Simulation summary

1. gas-phase reaction NiI2 + H2 → NiHI + HI: PBE0-D3(BJ) (remark: not checked against measurements; the saddle lies below the separated products; oxidative addition wasn't searched) single-step enthalpy barrier at 298 K from separated reactants 124.8 kJ/mol, ΔS^‡ of the elementary step at 298 K and 1 bar, vs. separated reactants -70 J/(mol K)
2. cubic BAs [F-43m], Si on B's site, charge +1, atom: B with 4 As at 2.06 to 2.07 Å, 3.4 Å from the defect: r²SCAN ΔSCF (remark: such values missed their lab check, which had only other elements) B 1s XPS chemical shift relative to the defect-free host 0.46 eV, initial-state B 1s binding-energy shift with respect to the pristine crystal 0.47 eV, core-hole screening component of the boron 1s XPS chemical shift vs. the defect-free crystal -0.01 eV
3. amorphous InGaZnO4 surface with an OH density of 6.9 nm⁻², reaction O-ZnEt* + H2O → O-Zn(OH)* + C2H6 (co-reactant's ligand exchange; following O-H* + ZnEt2 → O-ZnEt* + C2H6; the grafted Zn is bonded to two O of the surface), 1.16 nm² surface cell: RPBE//r²SCAN+rVV10 (remark: r2SCAN+rVV10 missed its lab check on barriers; one patch of a glass that a learned potential made; the barrier may be largely the molecule's release from another site) activation energy from the adsorbed state 1.86 eV, ΔE_TS with reactants at infinite separation as reference 1.65 eV, activation energy of the reverse reaction starting from the adsorbed products 1.20 eV
4. TiSi2(001) (Strukturbericht C54, clean surface), surface Ti atom (bonded to H and 8 Si, and to C and Al of the adsorbate; 0.1 Å above the adsorbate-free surface's top heavy atom) beside reacted AlMe2Cl (inserted into a surface bond), surface coverage 0.64 nm⁻²: r²SCAN+rVV10 (remark: the thin slab distorts; the surface is metastable, as it has a lower form; other products may be lower) bond length d(Ti-H) 2.16 Å, minimum bond distance r_min(Ti–Si) 2.54 Å, longest Ti–Si bond length 2.92 Å, Ti(surface)-C(adsorbate) bond distance 2.60 Å, Ti(surface)-Al(adsorbate) bond distance 2.89 Å
5. polar orthorhombic (Pca21) HfO2 with Al on 6.25% of the cation sites and Nb on 6.25% of the cation sites, stress-free, one quasi-random Hf28Al2Nb2O64 cell, lowest unconstrained path found for polarization reversal in 32 formula units: r²SCAN+rVV10 (remark: not checked against measurements) activation barrier for ferroelectric switching 37.5 meV per formula unit
6. gas-phase reaction CH3N(CH3)CHCH2 → CH3N(CH2)CHCH2 + H: r²SCAN-D4//PBE0-D3(BJ) (remark: not checked against measurements) heat of reaction, ΔH, at 298 K 356.3 kJ/mol
7. substrate-free film of 6 cation layers cut parallel to (0001) from a wurtzite-type AlN crystal (P63mc), 2×2 lateral cell of 33 Å², positive face decorated with OH⁻ and negative face with H⁺, 2 per face per cell: PBEsol on r²SCAN+rVV10 geometries (remark: not checked against measurements; unsure, as the film's gap is nearly or fully closed in r2SCAN+rVV10; includes the effect of the field from its faces' net charge) slab energy in excess of the bulk crystal and free H2O at 0 K, divided by the total area of both surfaces 0.889 J/m², E_rel (refs. bulk P63mc WZ and free H2O, 0 K) 154.1 meV per cation, reaction energy relative to the bare film per pair of charges added to the surfaces, with uptake of H2O (negative if favorable) -5.664 eV
8. amorphous 3:1:2 indium-gallium-zinc oxide, Zn atom (bonded to 4 O; 3.36 Å from the defect) at an O vacancy holding one H (charge +1; as H on metal; the missing O was bonded to 3 In; nearest metals In at 2.1 Å, In at 2.2 Å, In at 2.6 Å, Zn at 3.3 Å and Zn at 3.5 Å): HSE06 on r²SCAN geometries (remark: such values missed their lab check; a learned potential made the glass) ⁶⁷Zn NMR quadrupolar coupling parameter C_Q 25.4 MHz
9. amorphous In-Ga oxide (In:Ga = 1:5), Ga atom (bonded to 5 O at 1.87 to 1.95 Å), defect-free, quenched sample 2: r²SCAN with semicore states (remark: such values missed their lab check; a learned potential made the glass) nuclear quadrupole coupling constant C_Q of ⁷¹Ga 8.2 MHz
10. elementary step WH2* + * → WH* + H* on W(110): rev-vdW-DF2 breaking W-H bond distance at the TS 2.55 Å, ν‡ (magnitude of the imaginary frequency, fixed slab) 122 cm-1, Q_ads^TS (Bader, net) -0.70 e, E_ZPE(TS) − E_ZPE(IS) -0.08 eV
11. CH3C(C)CH3 on Rh(111): rev-vdW-DF2 (remark: this method missed its lab check) ΔE_form (ref. CH4(g) and H2(g)) 2.38 eV
12. indium phosphide [F-43m], one-dimensional strain normal to (100), laterally clamped: RPBE σ_true (tension, ε = 1.2%) 0.95 GPa, σ_true (tension, ε = 3%) 2.35 GPa, σ_true (tension, ε = 6%) 4.51 GPa, σ_true (tension, ε = 9%) 6.50 GPa, σ_true (tension, ε = 12%) 8.29 GPa, σ_true (tension, ε = 15%) 9.86 GPa
13. N_O in amorphous In-Ga-Zn-O (In:Ga:Zn = 2:1:2), first shell of the O site before the defect is introduced: Ga at 1.80 Å, Zn at 1.96 Å, In at 2.10 Å: r2SCAN (remark: a learned potential made the glass; not checked against measurements, and a related check on crystals missed; one site in one model) transition level (+/−) above E_v 0.46 eV
14. Fe2 cluster adsorbed on graphene, prior to any reaction with the substrate: rev-vdW-DF2 (remark: the same calculation in r2SCAN+rVV10 missed its lab check) energy of the heaped or upright form less the flat-lying form -0.40 eV
15. alpha-Al2O3 [R-3c], Se on O's site, net spin 0 μB at charge +4 and 1 μB at charge +3: DD-r²SCAN (remark: it has rearranged away from the named sites; one charge is never the lowest (negative U); an unsure charge correction; such barriers missed their lab check, and real ones can be far lower) Marcus activation energy for electron capture by the defect in charge state +4 1.50 eV, classical barrier for hole capture at charge state +3 (configuration-coordinate diagram) 0.50 eV, Marcus-theory energy barrier to hole capture, initial charge +3 0.47 eV
16. rutile-structured TiO2, (101) film strained 25% of the way to the lattice of IrO2, space group P21/c, the ideal rutile cell's axes: PBEsol on r²SCAN+rVV10 geometries (remark: this method missed its lab check) electronic dielectric constant along a 7.45, ε_∞ (E ∥ b) 7.39, high-frequency relative permittivity parallel to the c axis 8.84
17. amorphous In-Ga oxide (In:Ga = 3:1), In atom (bonded to 6 O at 2.09 to 2.35 Å), defect-free, quenched sample 3: LAK on r²SCAN geometries (remark: such values missed their lab check, which had only other elements; a learned potential made the glass) ¹¹⁵In C_Q 166 MHz
18. isolated Br⁰–Ir⁰ atom pair, most stable electronic state found: scalar-relativistic r²SCAN highest occupied molecular orbital (HOMO) energy at r = 0.8 Å -5.87 eV, highest occupied molecular orbital (HOMO) energy at r = 0.9 Å -5.77 eV, highest occupied molecular orbital (HOMO) energy at r = 1 Å -4.96 eV, highest occupied molecular orbital (HOMO) energy at r = 1.1 Å -5.46 eV, highest occupied molecular orbital (HOMO) energy at r = 1.2 Å -5.26 eV, highest occupied molecular orbital (HOMO) energy at r = 1.3 Å -5.17 eV
19. Ir(111)-(2×2) with 0.25 ML of O in fcc sites, surface Ir atom (bonded to 9 Ir, and to Cl of the adsorbate; 1.2 Å below the adsorbate-free surface's top heavy atom) beside intact adsorbed SiCl4, surface coverage 0.98 nm⁻²: r²SCAN on r²SCAN+rVV10 geometries (remark: at best metastable, as a reacted form is lower) atoms-in-molecules (AIM) charge on Ir in the ground state 0.00 e, final-state partial charge on Ir from Bader analysis, including the charge of the core hole -0.15 e
20. an extra W atom in amorphous W36Si14N50, relaxed from the largest voids, mean over sites: r2SCAN (remark: not checked against measurements; a learned potential made the glass; the glass settled further at some sites) insertion energy relative to bulk W 0.37 eV
21. amorphous 3:2:1 indium-gallium-zinc oxide, 36 In atoms, defect-free, melt-quenched sample 1: r²SCAN with semicore states (remark: such values missed their lab check, which had only other elements; a learned potential made the glass) overall mean magnitude of the ¹¹⁵In NMR quadrupolar coupling C_Q 225 MHz, magnitude of the ¹¹⁵In quadrupole coupling constant C_Q averaged over the 17 atoms with 5 O nearest neighbors 255 MHz, magnitude of the ¹¹⁵In quadrupole coupling constant C_Q averaged over the 19 atoms with 6 O nearest neighbors 198 MHz
22. BaAg5 [P6/mmm], r²SCAN geometry: LAK specific Sharvin conductance, (0001) plane 0.676 ×10¹⁵ S/m², specific Sharvin conductance, (10-10) plane 0.371 ×10¹⁵ S/m², specific Sharvin conductance, (11-20) plane 0.390 ×10¹⁵ S/m², specific Sharvin conductance, (10-11) plane 0.580 ×10¹⁵ S/m²
23. bare Pt(111) slab, reaction AcOH → C2H3O2* + H* (by C-H scission; AcOH = acetic acid), 10 Pa gas pressure, 1.07 nm² cell: transition-state theory on rev-vdW-DF2//r²SCAN+rVV10 (remark: this method missed its lab check on sticking probabilities; assumes that the H is carried off; its electronic state is in doubt; with estimated vibrations) log10(net TOF / s⁻¹) at 150 °C, without competing reactions -3.8, log10(net TOF / s⁻¹) at 250 °C, without competing reactions -3.1, log10(net TOF / s⁻¹) at 350 °C, without competing reactions -2.5, log10(net TOF / s⁻¹) at 450 °C, without competing reactions -2.1
24. amorphous SiO2 surface with an OH density of 4.1 nm⁻², reaction O-H* + Mo(PhEt)2 → O-Mo(PhEt)(PhEt·H)* (Mo(PhEt)2 = bis(ethylbenzene)molybdenum) at a full inhibitor layer of bis(dimethylamino)dimethylsilane (bound by SiMe2(NMe2)2 + H* → SiC4H12N* + C2H7N; 2.1 per nm²), less one molecule per cell,, 10 Pa gas pressure, 1.45 nm² cell: transition-state theory on rev-vdW-DF2//r²SCAN+rVV10 (remark: not checked against measurements; a lower path may exist; a spectator ligand has slipped on or left its metal; an unconfirmed saddle; one patch of a glass that a learned potential made; the reference layer relaxed to a lower form; the slab has a lower form; with estimated vibrations) Arrhenius activation energy E_a with the adsorbed state as initial state, T = 250 °C 2.62 eV, log10 k_fwd (k_fwd in s⁻¹, adsorbed reactant) at 250 °C -12.5, log10(k_−1/s⁻¹) for the reverse step at 250 °C -2.6, log10 of the reaction probability at 250 °C -23.8
25. CH3C(O)CC(CH3)O* dissociation to CH3CCC(CH3)O* + O* on the NiAl(110) surface exposing both Al and Ni: harmonic transition-state theory on rev-vdW-DF2 (remark: this method missed its lab check on barriers) log10 of the forward rate constant in s⁻¹ at 200 °C 6.2, log10 of the forward rate constant in s⁻¹ at 300 °C 7.3, log10 of the forward rate constant in s⁻¹ at 400 °C 8.1, 300 °C reverse rate constant per site at unit coverages, log10(k/s⁻¹) 4.5
26. tetragonal SrTiO3 [I4/mcm], Cu on Ti's site, charge -2, spin 1/2, about C1 symmetry, nucleus: Ti with 6 O at 1.80 to 2.06 Å, 3.86 Å from the atom with the most spin: r²SCAN on HSE06 geometries (remark: some of the distortion may be the host's own) N↑ − N↓ in the atom's Voronoi cell 0.003 electrons
27. amorphous HfO2 with 6.7 OH per nm², tetrakis(tert-butoxo)hafnium adsorbed on a full inhibitor layer of acetic acid (bound by AcOH + OH* → C2H3O2* + H2O; 6.7 per nm²), 1.19 nm² cell: transition-state theory on HSE06-D3(BJ)//r²SCAN+rVV10 (remark: not checked against measurements; crowded by its periodic images; one patch of a glass that a learned potential made; with estimated vibrations) Arrhenius activation energy of molecular desorption at 250 °C 1.26 eV, log10 of the first-order rate constant for molecular desorption in s⁻¹ at 150 °C 10.1, log10 of the first-order rate constant for molecular desorption in s⁻¹ at 250 °C 13.0
28. loss of H⁺ and H2O from [Cu(C6H5O2)(H2O)3]⁺ to give [Cu(C6H4O2)(H2O)2] in water, ligand, in any protonation state: catecholate: PBE0-D3(BJ)/SMD//B3LYP-D4 with 12 explicit outer waters (remark: the same calculation in ωB97M-V/SMD missed its lab check; the method's mean absolute error on like measurements is 2.2 log units; a structure keeps a stray imaginary mode; a ligand is largely a radical, so the oxidation state is only formal) acid dissociation exponent at 25 °C 4.5
29. bare Co(0001), F atom (in F5Mo; bonded to Mo) of the adsorbed product of the step MoF6 → MoF5* + F*, coverage 1.19 per nm²: r²SCAN on r²SCAN+rVV10 geometries (remark: the product may have lower forms) atoms-in-molecules (AIM) charge on F in the ground state -0.58 e, final-state partial charge on F from Bader analysis, including the charge of the core hole 0.03 e, Bader electron gain ΔN of the adsorbate in response to core ionization (overestimates the transferred charge) 0.85
30. Sc5Re2C7 [Cmmm], r2SCAN-relaxed structure, c < a < b: r²SCAN+SOC average Fermi velocity 4.92 ×10⁵ m/s
31. β-silicon nitride, complex formed by phosphorus incorporated on the silicon sublattice and phosphorus incorporated on the silicon sublattice (P_Si–P_Si), Cs geometry, charge q = 0: r2SCAN shortest P–N bond length at the defect 1.540 Å, total spin magnetic moment 0 μB
32. Si-Si bond scission by OH⁻(aq) in Si(OSiH3)(SiH3)2-SiH3 (a molecular model of Si under native oxide), with 3 extra explicit water molecules and 1 M etchant, via an associative route: ωB97M-V/SMD//B3LYP-D4 (remark: this method missed its lab check) electronic energy of the reactant complex relative to the isolated reactants -25.7 kJ/mol, electronic energy of TS1 (Si–O bond formation and H transfer) relative to the separated reactants -33.6 kJ/mol, electronic energy of adduct IM1 with respect to the separated reactants -65.6 kJ/mol, electronic energy of the second transition state (Si–Si bond breaking) with respect to the isolated reactants -38.4 kJ/mol, INT2 electronic energy relative to infinitely separated reactants (bond broken, new substituent on the central atom) -58.0 kJ/mol, electronic energy of the third saddle point (H transfer) relative to the separated-reactant limit -51.6 kJ/mol